DFT results

We ran B3LYP on LaCu15Zn8BeGe7S32 [P1] and found that its theoretical density is 4.07 g/cc and its formation energy with respect to competing phases is 37 meV/atom.
We ran a search for surface states (r2SCAN) on InAlP2 [No. 31] (remark: may differ on a face or cut of like energy) and found that its computed extent of unoccupied surface states into the band gap is 0.30 eV, its computed in-gap extent of occupied surface states above the bulk VBM is 0.00 eV and its computed portion of the bandgap spanned by surface states is 0.30 eV.
We ran r2SCAN+D4, harmonic on ThTe2 [No. 164] and found that its r2SCAN wavenumber of the lowest Γ-point optical phonon (negative when imaginary) is 98 cm-1, its maximum Γ-point phonon frequency ω_max (r²SCAN, no non-analytic term correction) is 148 cm-1, its lowest phonon frequency at cell-doubling wave vectors from r2SCAN (negative values denote imaginary modes) is 14 cm-1, its softest unstable phonon frequency calculated with the r2SCAN functional (negative, or 0 if there is none) is 0 cm-1, its phonon cutoff frequency from r2SCAN is 158 cm-1 and its first moment of the normalized r2SCAN phonon density of states is 93 cm-1.
We ran r2SCAN+rVV10 on matlockite-type DyOCl and found that its self-trapping energy EST of a hole is 0.54 eV, its energy of the self-trapped hole level above the valence band maximum is 1.44 eV and its hole polaron migration barrier is 0.05 eV.
We ran DFT (r2SCAN) on MgPtMoO6 [No. 113] and found that its mean atomic volume is 11 Å³/atom.
We ran the study of adsorption in HSE06 (starting from r2SCAN's structures) on the (11-20) facet of Ni3CoTe8 [No. 166] (remark: on one of two sides that nearly tie) and found that its HSE06-calculated chlorine adsorption energy ΔE_Cl is -0.03 eV.
We ran DFT (r2SCAN) on YAlSi [No. 63] and found that its theoretical density is 4.07 g/cc, its formation energy with respect to competing phases is -10 meV/atom, its atomisation energy per atom is 4.79 eV/atom and its DOS(EF) is 0.28 per eV per atom.
We ran DFT (r2SCAN) on Na3OCl [No. 221] and found that its shear modulus is 26 GPa and its Young's modulus (Y) is 63 GPa.
We ran DFT (r2SCAN) on Ir2Ga2Ge [Pbcn] and found that its formation energy from the elements is -0.4 eV/atom.
When LaSb3S6 [P21/c] is calculated with HSEsol, the formation energy from the elements is -0.8 eV/atom.
When WO3 (P21/c) is measured, the bulk modulus is 27 GPa. We ran r2SCAN+U on WO3 [No. 161] and found that its B0 is 45 GPa.
We ran r2SCAN+rVV10 on PbGaF7 [No. 74] and found that its shear modulus is 23 GPa and its Young's modulus (Y) is 57 GPa.
When ScHf2N3 [No. 194] is calculated with DFT (r2SCAN), the theoretical density is 10.53 g/cc, the atomisation energy per atom is 7.11 eV/atom and the DOS(EF) is 0.231 per eV per atom.
We ran DFT (r2SCAN) on W14Os3Ir15 [No. 1] and found that its B0 is 366 GPa.
We ran DFT (r2SCAN) on the (0001) surface of InZr3S6 [P-31m] and found that its surface formation energy is 0.1 J/m².
When TiNb2C3 [Immm] is calculated with DFT (r2SCAN), the theoretical density is 6.85 g/cc, the formation energy with respect to competing phases is -5 meV/atom, the atomisation energy per atom is 7.50 eV/atom and the DOS(EF) is 0.32 per eV per atom.
We ran DFT (r2SCAN) on FeW7Se16 [No. 187] (remark: the magnetic order is undecided) and found that its max. atomic moment is 2.69 μ_B, its magnetization is 0.04 T, its abs(P(EF)) is 100 % and its energy of the lowest non-ferromagnetic order relative to the ferromagnetic state is 0.0 meV per magnetic atom.
We ran DFT (r2SCAN) on interstitial H in PdSn2 [I41/acd] and found that its H binding energy (one added atom) is -0.85 eV, its change in cell volume induced by one extra hydrogen atom is 9.0 Å³ and its net cell magnetic moment change ΔM for one added H atom is 0.00 μ_B.
When Pd17Se2 [No. 38] is calculated with DFT (r2SCAN), the mean atomic volume is 16 Å³/atom.
When MgZnBe2Te4 [No. 7] is calculated with DFT (r2SCAN), the mean atomic volume is 27 Å³/atom.
When Ba3Si6O9N4 [P3] is calculated with DFT (r2SCAN), the mean atomic volume is 14 Å³/atom.
We ran hybrid DFT (HSE06) on Y2Zn2S5 [No. 15] and found that its computed smallest direct gap is 3.72 eV.
We ran DFT (r2SCAN) on AcZrO2N [No. 33] and found that its ion-clamped dielectric constant (r²SCAN) is 5.81.
When NbVCo2Si2 [No. 115] is calculated with DFT (r2SCAN), the B0 is 206 GPa.